DFT results

Formula & Space group & System & Functional & Remark & Hf-177 isotropic HFCC [MHz] & ¹⁷⁷Hf dipolar HFC A$_{dip}$ (A∥ = A$_{iso}$ + 2A_dip) [MHz] \\
\hline
monoclinic HfO2 & P21/c & C on O's site, charge +3, spin 1/2, on the O site with 3 Hf at a mean 2.08 Å, about C1 symmetry, nucleus: Hf with 6 O at 2.02 to 2.28 Å and 1 C at 2.45 Å, 2.45 Å from the atom with the most spin & PBEsol on HSE06 geometries & the isotropic part lacks core polarization & 60.4 & 6.91 \\